DFT results

Within ωB97M-V without VV10//ωB97X-D3(BJ), gaseous Ti(OMe)3(SMe) (name: (methanethiolato)trimethoxotitanium) is found to have a μ of 2.58 D.
F migration by the interstitial mechanism in NbAl3 (I4/mmm) (in the fastest direction, within the (001) plane) was studied in r²SCAN + harmonic transition-state theory (remark: not checked against measurements; a lower path may have been missed; the barrier differs much at the rougher settings that chose the path), where its log10 diffusivity (m²/s, T = 100 °C) equals -12.3, its log10 diffusivity (m²/s, T = 400 °C) equals -9.8, its log10 diffusivity (m²/s, T = 800 °C) equals -8.6, its effective activation energy of diffusivity, −kB d(ln D)/d(1/T), at 400 °C equals 0.43 eV and its log10 of the diffusion pre-exponential factor D0 (m²/s) at 400 °C equals -6.6.
Within r²SCAN on r²SCAN+rVV10 geometries, the adsorbed product of the step HfCl4 → HfCl3* + Cl* on clean InP(110) (coverage = 0.68/nm2) (remark: the product may have lower forms) is found to have a ΔE_vac (adsorbate-covered minus adsorbate-free surface) of 0.16 eV.
An O vacancy with added H (charge -1; 1.2 Å into the amorphous Al2O3 from the interface; nearest its centre are H at 0.0 Å, Al at 1.6 Å and Al at 1.7 Å) in a stack of bilayer of a-Al₂O₃ on top of a-SiO₂ was studied in PBEsol on HSE06 geometries (remark: atoms' shifts narrowly missed their lab check; one small model of the interface; atoms move off their sites), where its defect-induced Al 2p core-level binding energy shift (initial-state approximation, single atom at 3.2 Å from the defect centre, lower-valued of 2 groups there) equals -0.55 eV, its defect-induced ΔEB(Al 2p) (initial state, one atom 3.2 Å from the defect center, higher of 2 distinct values there) equals -0.36 eV, its initial-state O 1s binding energy shift due to the defect, for a single atom 3.4 Å from the defect centre equals -0.34 eV and its initial-state Al 2p binding energy shift due to the defect, for a single atom 3.5 Å from the defect centre equals -0.66 eV.
the reaction Ru(Me-amd)2(CO)2(g) + SiH4(g) → RuSi(s) + 2 CH3NCCH2(g) + 2 HCN(g) + 2 CO(g) + 5 H2(g) (Me-amd: N,N'-dimethylacetamidinate) was studied in optB88-vdW//rev-vdW-DF2 (remark: this method missed its lab check, putting depositions too far uphill), where its ΔE_elec of reaction equals 7.68 eV, its free energy of reaction, ΔGr, at 200 °C and a partial pressure of 1 bar for each gas equals 0.52 eV, its free energy of reaction, ΔGr, at 300 °C and a partial pressure of 1 bar for each gas equals -0.73 eV and its free energy of reaction, ΔGr, at 400 °C and a partial pressure of 1 bar for each gas equals -1.99 eV.
An O atom (bonded to 2 In and 2 Ga; 3.37 Å from the defect) at an O vacancy (charge +2; the missing O was bonded to 2 In, 1 Ga and 1 Zn; nearest metals In at 2.3 Å, Zn at 2.4 Å, In at 2.5 Å, Ga at 2.8 Å and Zn at 3.3 Å) in amorphous form of InGaZnO₄ was studied in r²SCAN (remark: such values missed their lab check; a learned potential made the glass), where its ¹⁷O quadrupole coupling constant (C_Q) equals -2.32 MHz and its electric field gradient asymmetry parameter equals 0.65.
Within HSE, substitutional tungsten on the scandium site in ordered Sc₀.₁₂₅Al₀.₈₇₅N (Cm) (ordered alloy, chemical potentials referenced to the elemental phases) (remark: a hybrid suits this metal reservoir poorly; not checked against measurements) is found to have a defect formation energy at mid-gap of 4.90 eV, a favoured charge state with the Fermi energy at the middle of the band gap of 1 e, an energy of formation for net charge +3 with the electron chemical potential at the VBM of -2.31 eV, an energy of formation for net charge +2 with the electron chemical potential at the VBM of -0.35 eV, an energy of formation for net charge +1 with the electron chemical potential at the VBM of 2.21 eV and an energy of formation for net charge 0 with the electron chemical potential at the VBM of 6.37 eV.
Within a collision-limit estimate on ωB97M(2)//PBE0-D3(BJ), the gas-phase reaction Sb(nPr)3 → Sb(nPr)2 + nPr (remark: not checked against measurements) is found to have an upper limit of log10 k∞ (k∞ in s⁻¹) at 200 °C of -6.4, an upper limit of log10 k∞ (k∞ in s⁻¹) at 300 °C of -1.7 and an upper limit of log10 k∞ (k∞ in s⁻¹) at 400 °C of 1.7.
A silicon vacancy in hafnon (HfSiO₄) (charge 0, spin 1, about C1 symmetry, nucleus: Hf with 8 O at 1.97 to 2.36 Å, 4.19 Å from the atom with the most spin) was studied in HSE (remark: a lower, rearranged state exists; the state is in doubt), where its spin density integrated over the atom's Voronoi cell equals 0.003 electrons, its integrated p spin density inside the atomic PAW sphere equals 0.001 electrons and its d-projected spin magnetization within the atom's PAW sphere equals 0.003 electrons.
Within r²SCAN+rVV10, a Pbcn-phase HfO₂ supercell with substitutional doping of 6.25 Nb per 100 cations and 3.12 N per 100 anions (fully relaxed Hf₃₀Nb₂O₆₂N₂ supercell, one special quasi-random structure) (remark: not checked against measurements) is found to have a total energy relative to the ferroelectric orthorhombic phase (Pca21) of 53.4 meV per formula unit.
A carbon–copper defect pair (C_O–Cuᵢ) in low quartz (SiO₂) (charge 0, C1 symmetry, atom: the defect's C, with 2 Si and 1 Cu as neighbours) was studied in RPBE at r²SCAN's lattice, where its highest single-atom vibrational wavenumber with all other atoms frozen equals 1045 cm^-1.
Within r²SCAN, an oxygen–oxygen defect pair (Oᵢ–Oᵢ) in 4H-SiC (4H polytype, charge -2, Cs symmetry, atom: the defect's O nearest to C, with 1 C and 2 Si as neighbours) is found to have a largest principal self-force constant with all other atoms frozen of 56.4 eV/Å², an on-site IFC (intermediate axis, other atoms fixed) of 25.0 eV/Å² and a self-force constant along the softest principal axis with the rest of the lattice frozen of 3.07 eV/Å².
Within HSE06 (partly with r²SCAN force constants) + T-matrix and Boltzmann transport, substitutional hydrogen on the oxygen site in ZnO (direction-averaged, q = +1, n_def = 1e20 cm⁻³, carrier-phonon scattering not included) (remark: the same calculation in r2SCAN missed its lab check on dopants that give free carriers; rough, as an atom is too loosely held to be harmonic) is found to have a lattice thermal conductivity κL at 300 K in the mass-only approximation for defect scattering of 53.7 W/(m·K).
Within HSE, a substitutional selenium dopant in Si (charge +1, spin 1/2, about Td symmetry, nucleus: Si with 4 Si at 2.35 to 2.36 Å, 3.71 Å from the atom with the most spin, mean of 12 alike) (remark: the isotropic part lacks core polarization) is found to have a ²⁹Si A-tensor principal component of least magnitude of -8.45 MHz, an intermediate-magnitude principal value of the ²⁹Si hyperfine tensor of -9.11 MHz and a largest-magnitude principal value of the ²⁹Si hyperfine tensor of -10.4 MHz.
the gas-phase ligand exchange NiCp2 + Al(CH3)3 → Ni(CH3)Cp + Al(CH3)2Cp was studied in PW6B95-D3(BJ)//ωB97X-D3(BJ) (remark: not checked against measurements), where its H(products) − H(reactants) at 298 K equals 106.6 kJ/mol.
H adatom on Ir(111) precovered with 3.9 CH₃C per nm² (1.03 nm² of surface per periodic cell) was studied in rev-vdW-DF2, where its minimum adsorbate–surface H–Ir distance equals 1.60 Å.
Within RPBE, the Σ11 (113)[1-10] symmetric tilt grain boundary in fcc Cu (pulled along its normal at 0 K with the lateral lattice held, 22-site bicrystal 2.5 Å across at its narrowest with boundaries 12 Å apart) (remark: not checked against measurements; too small to tell from the scatter between runs) is found to have a change in the ideal tensile strength from the perfect crystal's (that being pulled the same way in its smallest cell) of -3.0 %.
the reaction HI* → H* + I* on Al/Rh-terminated RhAl(110) was studied in r²SCAN+rVV10//rev-vdW-DF2 (remark: not checked against measurements), where its reaction energy with each species adsorbed separately equals -2.03 eV.
Al(C₂H₅)F₂(ads) → Al(C₂H₅)F(ads) + F(ads) on NiAl(110) with mixed Al/Ni termination was studied in optB88-vdW//rev-vdW-DF2 (remark: the same calculation in rev-vdW-DF2 missed its lab check; the top lies below the separated reactants or products), where its barrier height from the adsorbed reactant to the transition state equals 0.70 eV and its saddle-point energy with respect to the gaseous reactant equals -1.21 eV.
Within PBE0-D3(BJ)//ωB97X-D3(BJ), the gas-phase dissociative electron attachment e⁻ + GeH2(OMe) → GeH(OMe) + H⁻ (remark: not checked against measurements) is found to have a thermochemical reaction threshold ΔE(0 K) of 1.19 eV.
one rhodium atom on free-standing monolayer 1H-MoTe₂ with one molybdenum vacancy was studied in rev-vdW-DF2 on r²SCAN+rVV10 geometries (remark: not checked against measurements; leaving the opening costs more), where its energy barrier for passing through the monolayer from its lowest-energy site equals 4.07 eV.
The reaction O-H* + HfCp2Me2 → O-Hf(C5H5)2Me* + CH4 (HfCp2Me2 = bis(cyclopentadienyl)dimethylhafnium) at a full inhibitor layer of aniline (bound by aniline + OH* → C6H6N* + H2O; 4.2 per nm²), less one molecule per cell, on amorphous HfO₂ surface bearing 6.7 OH groups per nm² (cell footprint 1.19 nm²) was studied in r²SCAN+rVV10 (remark: not checked against measurements; one patch of a glass that a learned potential made), where its ΔETS (vs. separated reactants) equals 1.35 eV, its barrier height measured from the adsorbed state equals 2.15 eV and its increase in TS energy caused by the inhibitor, relative to the uninhibited surface, each at its best site equals 1.79 eV.
Within rev-vdW-DF2, cyclo[CCCHCHCHCH](ads) → CCHCHCHCHC(ads) on Mo(110) (remark: not checked against measurements) is found to have a reaction energy with each species adsorbed separately of -0.53 eV.
An In atom (bonded to 6 O; 3.25 Å from the defect) at interstitial H (charge -1; as H on metal; nearest metals In at 1.9 Å, In at 2.0 Å, In at 2.9 Å, In at 3.0 Å and In at 3.2 Å) in amorphous form of In₂O₃ was studied in r²SCAN (remark: not checked against measurements; a learned potential made the glass; usually not the lowest form at this charge; without the cell's charged background, about 0.2 eV higher per unit of positive charge; with the core hole its sign may differ), where its In 1s BE shift (initial state only) vs. mean In BE of the defect-free film equals -0.10 eV and its initial-state In 1s core-level binding energy shift relative to the same atom in the defect-free structure equals -0.11 eV.
the aqueous oxidation of the Si-Si bond of SiH2(OH)-SiH2BH3⁻ (a cluster model of boron-doped silicon) by H2O2 (multistep oxidation in 1 M etchant with 3 extra explicit solvent waters) was studied in ωB97M-V/C-PCM//B3LYP-D4 (remark: this method missed its lab check), where its reactant-complex free energy at 25 °C, referenced to the free reactants equals 17.6 kJ/mol, its ΔG_TS1 vs. isolated reactants (Si–O bond making plus 3 H transfers, T = 25 °C) equals 111.6 kJ/mol, its Gibbs energy of the addition intermediate at 25 °C measured from the isolated reactants equals 95.4 kJ/mol, its free energy of the second transition state (formation of the Si-O bond, cleavage of the Si-Si and O-O bonds and 3 hydrogen transfers) with respect to the isolated reactants at 25 °C equals 122.5 kJ/mol and its Gibbs free energy of the product complex relative to the separated reactants at 25 °C equals -523.4 kJ/mol.
An O atom (bonded to 2 In and 1 Zn; 3.33 Å from the defect) at interstitial H (charge +1; as a hydroxyl; nearest metals In at 2.4 Å, In at 2.5 Å, Ga at 2.6 Å, In at 2.8 Å and In at 3.0 Å) in amorphous multicomponent oxide with In, Ga and Zn cations in a mole ratio of 2:1:1 was studied in r²SCAN (remark: such values missed their lab check; a learned potential made the glass), where its ¹⁷O quadrupole coupling constant (C_Q) equals 4.46 MHz and its electric field gradient asymmetry parameter equals 0.20.
Within r²SCAN+rVV10, the reaction Al* + MoF6(g) → [1 Mo in Al's place, with 3 F adsorbed]* + AlF3(g) at a top Al atom (originally bonded to 3 O) on pristine α-Al₂O₃(0001) (simulation cell with a 1.37 nm² cross-section parallel to the surface) (remark: not checked against measurements) is found to have a conversion-step reaction energy (negative = exothermic) of -4.12 eV.
An O atom (bonded to 1 Zr at 1.90 Å and 1 W at 1.91 Å with an angle of 142°; 1.7 Å into the orthorhombic Hf0.5Zr0.5O2 from the electrode's outer plane that the polarization points away from) in a stack of metal–insulator–metal stack of o-Hf₀.₅Zr₀.₅O₂ with W(001) as both electrodes was studied in PBEsol ΔSCF on r²SCAN geometries (remark: atoms' shifts narrowly missed their lab check; one small model of the interface; the shift's zero is unsure by a few tenths of an eV), where its ΔEB(O 1s) relative to the average at 3–5.5 Å from the metal in orthorhombic Hf₀.₅Zr₀.₅O₂ equals -0.27 eV, its initial-state part of the O 1s shift (relative to the mean line 3 to 5.5 Å from the metal in the orthorhombic Hf0.5Zr0.5O2) equals 0.22 eV and its final-state (screening) part of the O 1s shift (relative to the mean line 3 to 5.5 Å from the metal in the orthorhombic Hf0.5Zr0.5O2) equals -0.49 eV.
a neutral K atom interacting with a neutral Mn atom in vacuum (lowest electronic state found, relative to the separated-atom limit) was studied in scalar-relativistic LDA (remark: not checked against measurements), where its V(r = 0.5 Å) equals 919.0 eV, its V(r = 0.6 Å) equals 525.8 eV, its V(r = 0.7 Å) equals 289.1 eV, its V(r = 0.8 Å) equals 166.3 eV, its V(r = 0.9 Å) equals 103.9 eV and its V(r = 1 Å) equals 68.00 eV.
gaseous GaCl(NEt2)⁻ (singlet, anion of: chloro(diethylamido)gallium) was studied in ωB97X-D3(BJ), where its zero-point energy equals 3.781 eV.
gaseous SnMe3(OCH2CF3)⁺ (doublet, cation of: trimethyl(2,2,2-trifluoroethoxo)tin) was studied in ωB97X-D3(BJ), where its zero-point energy equals 4.200 eV.
the aqueous cleavage of the Si-F bond of SiH3-F by water (3 further explicit waters, in pure water, associative path) was studied in LC-ωPBE-D3(BJ)/SMD//B3LYP-D4 (remark: this method missed its lab check; the change with temperature is unreliable), where its decadic logarithm of the Eyring–Polanyi rate per bond in s⁻¹ at 80 °C in neat water equals 2.9 and its decadic logarithm of the Eyring–Polanyi rate per bond in s⁻¹ at 160 °C in neat water equals 3.4.